First-principles data

Task: estimate the r2SCAN+rVV10 result for amorphous Al67Si17La16 oxide (remark: a learned potential made the glass).
Answer: κ_min (Cahill-Pohl, 300 K) 1.2 W/(m K), Cahill–Pohl κ_min in the high-temperature limit 1.4 W/(m K), longitudinal speed of sound 6.26 km s⁻¹ and transverse sound velocity v_t 3.43 km s⁻¹